TiZrS4 in P3m1, -1.5% uniaxial strain along [11-20] by PBE+D3(BJ) (remark: doubtful: the gap is so narrow that the bands may be inverted) => harmonic average of the effective mass of holes over crystal directions 0.328 m₀